* MoTiS3Se in P3m1, no. 156, +1.5% uniaxial strain along [11-20]: r2SCAN+rVV10 DOS near EF (about ±0.2 eV) 0.358 states/eV per atom
* Sc2Ag3 in I4/mmm, at 5 GPa: mBEEF DOS near EF (about ±0.2 eV) 0.570 states/eV per atom